Computed values

compound  system  functional  remark  ⁷¹Ga quadrupolar coupling constant C_Q [MHz]
amorphous InGaZnO4 (a-InGaZnO4)  Ga atom (bonded to 5 O; 2.86 Å from the defect) at interstitial H (charge +1; as a hydroxyl; nearest metals Zn at 2.2 Å, In at 2.6 Å, Ga at 2.7 Å, In at 2.8 Å and Ga at 2.9 Å)  HSE06 on r2SCAN geometries  such values missed their lab check; a learned potential made the glass  -12.0